First-principles data

At the SevenNet-0 (machine-learned potential) level, orthorhombic Ba2Lu2S5 in No. 46 shows a lowest zone-center optical phonon frequency (negative if imaginary) of 44.24 cm-1.